Relaxed structures from a DFT study of Mn on B's site at the P core of the 30° Shockley partial in BP (F-43m)

They can include metastable forms and reference structures, such as a clean host or a free molecule. Learned potentials proposed many of the starting structures, and made any amorphous part.

The defect in the dipole's cell (B287MnP288, charge -1, net moment 5 μB), relaxed in r2SCAN:
576
Lattice="17.1489 -15.7539 0.7958 16.2748 15.7539 -0.6512 0 0 12.8304" pbc="T T T"
B 10.001 5.55 -0.21
P 10.003 7.539 -0.245
B 11.876 8.189 -0.154
B 22.994 8.188 -0.196
P 13.773 4.906 -0.098
P 19.336 4.91 -0.081
B 15.626 5.56 -0.079
B 21.173 5.572 -0.124
P 15.607 7.523 -0.093
P 21.155 7.525 -0.135
B 17.46 8.174 -0.09
P 17.463 10.135 -0.071
P 11.892 10.165 -0.136
B 13.767 10.807 -0.077
B 19.311 10.783 -0.09
P 17.549 2.288 -0.009
B 13.834 2.94 -0.047
B 19.381 2.95 -0.036
P 19.332 12.741 -0.042
P 13.813 12.774 -0.015
B 15.686 13.429 0.007
P 15.795 -0.335 0.093
B 12.127 0.311 0.089
B 17.623 0.324 0.07
B 10.376 -2.359 0.245
B 21.469 -2.277 0.213
P 10.335 -0.387 0.161
B 8.579 -5.028 0.38
B 25.287 -4.858 0.447
P 8.581 -3.117 0.377
P 25.291 -2.856 0.406
P 6.72 -5.631 0.467
B 4.891 -2.372 0.557
B 27.209 -2.25 0.727
P 4.921 -0.393 0.673
B 3.151 0.326 0.764
P 32.959 -0.337 0.919
P 3.296 2.313 0.901
B 5.15 2.954 0.95
B 31.144 0.335 0.965
P 27.364 -0.282 1.087
P 5.289 4.927 1.082
B 27.597 3.024 1.227
B 7.169 5.612 1.225
P 27.618 4.965 1.256
B 9.068 8.222 1.321
P 9.198 2.212 1.353
P 25.767 2.396 1.411
P 10.962 4.905 1.431
B 23.934 5.608 1.374
P 23.924 7.548 1.38
B 11.023 2.928 1.49
B 22.142 2.968 1.506
P 16.561 4.905 1.535
P 22.106 4.926 1.467
B 12.825 5.562 1.485
B 18.405 5.56 1.523
P 12.815 7.536 1.468
P 18.386 7.519 1.51
B 14.678 8.183 1.506
B 20.231 8.172 1.481
P 20.23 10.126 1.496
P 14.689 10.15 1.528
B 16.55 10.8 1.544
P 7.657 -0.534 1.591
B 20.406 0.334 1.644
P 14.77 2.285 1.587
P 20.319 2.298 1.567
B 16.611 2.942 1.583
P 16.589 12.766 1.6
B 18.445 13.422 1.591
P 14.96 -13.434 1.749
B 16.812 -12.773 1.737
P 13.029 -0.346 1.723
P 18.577 -0.329 1.676
P 24.074 -0.273 1.668
B 9.383 0.28 1.721
B 14.859 0.321 1.688
P 16.862 -10.808 1.799
B 18.722 -10.154 1.815
P 18.742 -8.187 1.843
B 15.035 -7.532 1.842
P 15.021 -5.572 1.834
B 16.866 -4.915 1.823
P 16.824 -2.952 1.78
B 13.115 -2.31 1.795
B 18.666 -2.293 1.775
B 13.184 -10.141 1.851
P 13.191 -8.188 1.871
B 20.604 -7.532 1.882
P 20.599 -5.562 1.869
B 11.323 -4.944 1.89
B 22.459 -4.894 1.928
P 11.292 -2.988 1.854
P 22.429 -2.924 1.864
B 24.282 -2.229 1.922
P 24.335 -8.174 2.003
B 9.498 -7.564 1.969
P 9.491 -5.623 1.976
B 7.646 -2.433 1.964
B 25.761 0.538 1.987
P 26.232 -5.543 2.095
B 5.798 -4.984 2.094
P 5.806 -3.04 2.122
B 5.94 0.236 2.231
B 28.117 -4.916 2.252
P 28.153 -2.945 2.318
B 30.054 -2.311 2.392
P 2.258 -0.343 2.365
B 0.442 0.331 2.412
P 5.942 2.164 2.499
P 30.24 -0.333 2.556
B 28.462 0.339 2.633
P 28.509 2.333 2.774
P 8.135 5.074 2.869
B 26.698 5.616 2.882
B 24.838 3.116 2.978
P 24.84 5.015 2.972
B 10.028 5.602 2.992
P 10.028 7.57 2.964
B 23.001 8.18 3.011
P 23.056 2.335 3.114
P 13.769 4.904 3.11
P 19.34 4.909 3.126
B 15.623 5.559 3.129
B 21.179 5.57 3.082
P 15.607 7.524 3.114
P 21.158 7.524 3.072
B 11.889 8.214 3.057
B 17.461 8.176 3.117
P 17.468 10.14 3.137
P 11.899 10.181 3.075
B 13.77 10.816 3.134
B 19.32 10.79 3.118
B 23.09 0.356 3.219
P 11.973 2.272 3.16
P 17.554 2.289 3.197
Mn 7.987 2.83 3.164
B 13.821 2.936 3.169
B 19.387 2.948 3.17
P 13.81 12.78 3.198
P 19.354 12.753 3.167
B 15.681 13.433 3.221
P 17.715 -13.438 3.331
B 19.584 -12.779 3.349
P 15.811 -0.334 3.296
P 21.303 -0.314 3.283
B 12.074 0.307 3.316
B 17.642 0.325 3.274
B 14.068 -12.762 3.381
P 14.099 -10.802 3.435
P 19.644 -10.812 3.418
B 15.947 -10.149 3.416
P 15.96 -8.186 3.441
B 17.812 -7.532 3.444
P 17.801 -5.568 3.435
B 14.092 -4.922 3.439
P 14.053 -2.962 3.399
P 19.612 -2.948 3.403
B 15.886 -2.298 3.373
B 21.457 -2.276 3.424
P 10.24 -0.384 3.395
B 21.517 -10.164 3.475
P 10.427 -8.202 3.548
P 21.541 -8.188 3.502
B 12.267 -7.54 3.488
P 12.255 -5.588 3.481
B 19.653 -4.912 3.455
B 10.359 -2.337 3.461
B 23.411 -7.527 3.596
P 23.417 -5.542 3.567
B 8.554 -4.961 3.593
P 8.541 -2.999 3.59
P 25.304 -2.87 3.609
P 6.718 -5.625 3.676
B 25.293 -4.866 3.654
B 4.933 -2.362 3.78
B 27.233 -2.263 3.917
P 5.063 -0.388 3.876
B 25.797 0.533 3.873
B 3.236 0.32 3.963
P 27.475 -0.295 4.186
P 32.938 -0.335 4.151
B 31.118 0.335 4.2
P 3.344 2.304 4.162
B 5.237 2.93 4.198
P 5.311 4.917 4.284
B 27.611 3.03 4.405
P 25.791 2.39 4.476
P 27.623 4.968 4.455
B 7.183 5.603 4.462
B 9.069 8.222 4.534
P 10.963 4.892 4.641
B 23.933 5.609 4.607
P 23.924 7.548 4.604
B 22.137 2.969 4.724
P 16.562 4.906 4.741
P 22.104 4.927 4.682
B 12.825 5.558 4.696
B 18.407 5.56 4.729
P 12.816 7.533 4.674
P 18.386 7.52 4.717
B 14.679 8.181 4.714
B 20.23 8.171 4.688
P 14.691 10.149 4.734
P 20.229 10.125 4.706
P 24.18 -0.268 4.764
P 14.776 2.285 4.797
P 20.315 2.298 4.783
B 11.082 2.909 4.77
B 16.614 2.943 4.789
B 16.552 10.799 4.75
P 16.593 12.765 4.804
B 18.45 13.422 4.794
P 13.049 -0.347 4.914
P 18.567 -0.329 4.901
B 14.872 0.32 4.884
B 20.389 0.334 4.875
P 9.309 2.118 4.851
P 14.955 -13.434 4.964
B 16.81 -12.772 4.954
P 16.861 -10.807 5.01
B 18.723 -10.153 5.025
P 15.021 -5.572 5.043
B 16.865 -4.915 5.031
P 16.823 -2.952 4.989
B 13.12 -2.311 4.998
B 18.664 -2.293 4.986
B 13.187 -10.139 5.056
P 13.192 -8.187 5.079
P 18.743 -8.186 5.052
B 15.035 -7.531 5.05
B 20.607 -7.531 5.092
P 20.603 -5.559 5.077
B 11.325 -4.946 5.092
B 22.465 -4.89 5.136
P 11.297 -2.99 5.058
P 22.439 -2.916 5.068
B 24.305 -2.223 5.114
B 9.354 0.207 5.074
B 9.498 -7.566 5.165
P 9.493 -5.625 5.164
P 24.339 -8.179 5.253
P 26.229 -5.542 5.309
B 5.796 -4.989 5.308
B 7.631 -2.433 5.269
P 5.802 -3.048 5.353
B 28.111 -4.911 5.465
P 28.143 -2.936 5.536
B 5.929 0.309 5.53
B 30.039 -2.306 5.608
P 2.287 -0.344 5.553
B 0.469 0.332 5.605
P 7.633 -0.541 5.678
P 30.154 -0.323 5.791
P 6.212 2.267 5.816
B 28.31 0.362 5.872
P 28.464 2.338 5.986
P 8.14 4.868 6.104
B 26.703 5.606 6.087
B 8.169 2.858 6.204
B 24.9 2.963 6.176
P 24.872 4.934 6.174
B 10.01 5.549 6.204
P 10.006 7.539 6.169
B 22.995 8.187 6.219
P 23.081 2.316 6.315
P 13.779 4.907 6.322
P 19.336 4.91 6.334
B 15.629 5.562 6.338
B 21.173 5.572 6.29
P 15.61 7.526 6.323
P 21.156 7.525 6.28
B 11.878 8.19 6.262
B 17.463 8.177 6.326
P 17.468 10.14 6.345
P 11.893 10.166 6.279
B 13.767 10.807 6.338
B 19.318 10.79 6.327
B 23.225 0.361 6.4
P 12.03 2.275 6.388
P 17.549 2.288 6.408
B 13.857 2.94 6.398
B 19.381 2.95 6.379
P 13.812 12.774 6.4
P 19.342 12.753 6.376
B 15.685 13.43 6.423
P 17.718 -13.438 6.541
P 15.796 -0.335 6.509
P 21.376 -0.316 6.471
B 12.15 0.303 6.516
B 17.624 0.324 6.486
B 14.046 -12.769 6.592
B 19.579 -12.779 6.563
P 14.091 -10.806 6.643
P 19.648 -10.812 6.625
B 15.943 -10.151 6.624
P 15.959 -8.187 6.648
P 17.803 -5.567 6.642
B 14.088 -4.922 6.648
P 14.049 -2.961 6.61
P 19.618 -2.944 6.609
B 15.882 -2.299 6.582
B 21.468 -2.277 6.629
P 10.371 -0.421 6.615
B 21.527 -10.172 6.679
P 21.545 -8.189 6.71
B 12.264 -7.542 6.695
B 17.812 -7.532 6.652
P 12.251 -5.588 6.691
B 19.657 -4.91 6.662
B 10.388 -2.376 6.689
P 10.422 -8.2 6.755
B 23.409 -7.511 6.814
P 23.412 -5.533 6.782
B 8.581 -5.032 6.797
P 8.586 -3.122 6.797
P 25.291 -2.857 6.823
P 6.721 -5.633 6.884
B 25.288 -4.858 6.866
B 4.908 -2.348 6.983
B 27.208 -2.251 7.143
P 4.962 -0.35 7.103
B 3.175 0.331 7.19
P 32.958 -0.337 7.336
B 31.144 0.335 7.382
P 3.361 2.309 7.356
B 5.271 2.947 7.42
P 27.362 -0.282 7.503
P 5.308 4.919 7.501
B 27.594 3.024 7.641
P 27.617 4.964 7.671
B 7.194 5.548 7.661
B 9.069 8.213 7.738
P 25.765 2.396 7.825
P 10.966 4.899 7.846
B 23.935 5.607 7.789
P 23.924 7.546 7.795
P 9.15 2.241 7.889
B 11.017 2.925 7.925
B 22.143 2.968 7.921
P 22.106 4.926 7.881
B 12.828 5.56 7.903
B 18.408 5.561 7.939
P 12.814 7.532 7.882
P 18.388 7.521 7.926
B 14.677 8.181 7.922
B 20.232 8.173 7.896
P 14.688 10.149 7.943
P 20.232 10.127 7.911
P 7.678 -0.547 8.017
P 14.787 2.286 8.017
P 20.32 2.298 7.982
B 16.622 2.943 8.006
P 16.565 4.906 7.952
B 16.55 10.8 7.959
P 16.588 12.765 8.014
B 18.445 13.423 8.005
P 13.041 -0.349 8.147
P 18.578 -0.329 8.092
P 24.073 -0.272 8.084
B 14.869 0.32 8.111
B 20.406 0.335 8.06
P 14.957 -13.434 8.166
B 16.809 -12.772 8.157
P 16.863 -10.808 8.216
B 18.725 -10.154 8.231
P 15.022 -5.572 8.25
B 16.866 -4.914 8.238
P 16.825 -2.952 8.195
B 13.121 -2.314 8.216
B 18.667 -2.293 8.19
B 9.393 0.28 8.152
B 13.183 -10.142 8.266
P 13.19 -8.189 8.286
P 18.743 -8.186 8.259
B 15.034 -7.531 8.257
B 20.606 -7.534 8.298
P 20.6 -5.561 8.285
B 11.327 -4.954 8.313
B 22.458 -4.889 8.348
P 11.301 -3.002 8.284
P 22.427 -2.921 8.282
B 24.281 -2.228 8.338
P 24.352 -8.208 8.441
B 9.498 -7.567 8.385
P 9.493 -5.627 8.394
B 7.652 -2.443 8.386
B 25.76 0.538 8.402
P 26.231 -5.549 8.512
B 5.8 -4.984 8.509
P 5.811 -3.039 8.539
B 28.114 -4.921 8.667
P 28.151 -2.948 8.734
B 6.025 0.293 8.682
B 30.052 -2.314 8.807
P 2.264 -0.343 8.778
B 0.444 0.33 8.825
P 30.237 -0.334 8.97
B 28.46 0.338 9.048
P 6.214 2.259 9.027
P 28.505 2.333 9.188
P 8.132 4.868 9.319
B 26.698 5.615 9.297
B 8.137 2.863 9.382
B 24.838 3.116 9.393
P 24.84 5.015 9.388
B 10.006 5.547 9.412
P 10.003 7.538 9.378
B 23.002 8.178 9.426
P 23.056 2.335 9.53
P 13.77 4.905 9.528
P 19.342 4.909 9.541
B 15.625 5.559 9.545
B 21.18 5.57 9.497
P 15.608 7.524 9.53
P 21.159 7.524 9.487
B 11.875 8.189 9.471
B 17.462 8.177 9.533
P 11.889 10.167 9.489
B 13.764 10.807 9.549
B 19.322 10.792 9.532
B 23.089 0.357 9.635
P 11.967 2.274 9.576
P 17.563 2.289 9.615
B 13.822 2.939 9.589
B 19.392 2.948 9.587
P 17.469 10.14 9.551
P 13.805 12.774 9.612
P 19.355 12.755 9.579
B 15.676 13.429 9.634
P 17.718 -13.438 9.743
P 15.816 -0.335 9.715
P 21.302 -0.312 9.699
B 12.072 0.309 9.734
B 17.646 0.325 9.691
B 14.061 -12.762 9.794
B 19.594 -12.778 9.763
P 14.097 -10.802 9.849
P 19.648 -10.811 9.833
B 15.945 -10.147 9.829
P 17.8 -5.567 9.85
P 14.056 -2.963 9.818
P 19.612 -2.946 9.818
B 15.89 -2.299 9.79
B 21.456 -2.272 9.84
P 10.235 -0.38 9.811
B 21.525 -10.168 9.891
P 15.959 -8.185 9.855
P 21.544 -8.19 9.917
B 12.268 -7.544 9.904
B 17.811 -7.53 9.858
P 12.258 -5.595 9.9
B 14.093 -4.924 9.856
B 19.652 -4.911 9.869
B 10.356 -2.339 9.881
P 10.427 -8.203 9.964
B 23.415 -7.536 10.01
P 23.418 -5.545 9.981
B 8.555 -4.966 10.009
P 8.541 -3.005 10.011
P 25.303 -2.871 10.024
P 6.719 -5.628 10.091
B 25.293 -4.868 10.069
B 4.936 -2.354 10.187
B 27.232 -2.264 10.332
P 5.072 -0.375 10.29
B 25.797 0.533 10.288
B 3.239 0.319 10.37
P 27.474 -0.296 10.601
P 32.933 -0.338 10.561
B 31.115 0.334 10.612
P 3.362 2.302 10.556
B 5.263 2.938 10.624
P 5.306 4.917 10.709
B 27.61 3.03 10.82
P 25.79 2.39 10.891
P 27.622 4.967 10.871
B 7.188 5.553 10.874
B 9.067 8.214 10.947
B 23.934 5.609 11.023
P 23.924 7.548 11.02
P 9.11 2.232 11.072
B 10.991 2.919 11.13
B 22.139 2.97 11.14
P 10.956 4.895 11.055
P 22.104 4.927 11.098
B 12.822 5.556 11.11
B 18.407 5.56 11.144
P 12.812 7.528 11.09
P 18.386 7.519 11.132
B 14.676 8.178 11.129
B 20.23 8.17 11.102
P 14.688 10.145 11.149
P 20.227 10.123 11.12
P 24.179 -0.267 11.179
P 14.779 2.286 11.207
P 20.317 2.299 11.2
B 16.617 2.942 11.202
P 16.564 4.905 11.156
B 16.55 10.797 11.165
P 16.589 12.762 11.217
B 18.445 13.419 11.205
P 13.045 -0.345 11.33
P 18.569 -0.329 11.318
B 14.87 0.321 11.299
B 20.39 0.335 11.292
P 14.948 -13.434 11.373
B 16.799 -12.771 11.358
P 16.858 -10.806 11.421
B 18.72 -10.15 11.435
B 16.865 -4.915 11.447
P 16.824 -2.953 11.405
B 13.119 -2.31 11.413
B 18.665 -2.293 11.402
B 9.277 0.276 11.418
B 13.187 -10.14 11.472
P 13.192 -8.189 11.495
P 18.741 -8.183 11.464
B 15.035 -7.531 11.466
B 20.604 -7.529 11.503
P 15.022 -5.573 11.459
P 20.602 -5.557 11.49
B 11.326 -4.948 11.505
B 22.463 -4.885 11.545
P 11.297 -2.992 11.47
P 22.438 -2.913 11.48
B 24.304 -2.222 11.528
P 24.348 -8.205 11.648
B 9.499 -7.567 11.581
P 9.494 -5.627 11.58
P 26.228 -5.546 11.721
B 5.794 -4.992 11.719
B 7.623 -2.433 11.681
P 5.796 -3.054 11.761
B 28.109 -4.915 11.879
P 28.142 -2.939 11.951
B 30.037 -2.308 12.022
P 2.277 -0.348 11.96
B 0.463 0.33 12.01
B 5.899 0.301 11.956
P 7.609 -0.538 12.089
P 30.153 -0.324 12.205
P 6.166 2.266 12.248
B 28.31 0.362 12.286
P 28.464 2.338 12.401
P 8.12 4.879 12.53
B 26.703 5.606 12.503
B 8.116 2.875 12.568
B 24.901 2.963 12.592
P 24.872 4.935 12.59
P 23.082 2.316 12.731
B 23.226 0.361 12.816
P 11.991 2.279 12.771
P 17.705 -13.437 12.934
B 19.556 -12.776 12.946
P 21.377 -0.316 12.887
B 14.046 -12.769 13.006
P 19.639 -10.81 13.033
B 15.943 -10.151 13.038
P 14.048 -2.961 13.024
P 19.618 -2.944 13.024
B 15.882 -2.299 12.997
P 14.091 -10.806 13.058
B 21.516 -10.163 13.095
P 15.959 -8.188 13.063
P 21.54 -8.184 13.12
B 12.264 -7.541 13.111
B 17.812 -7.532 13.066
P 12.25 -5.587 13.105
P 17.803 -5.567 13.057
B 14.088 -4.922 13.063
B 19.656 -4.91 13.076
P 10.422 -8.2 13.171
B 23.406 -7.51 13.207
P 23.412 -5.532 13.181
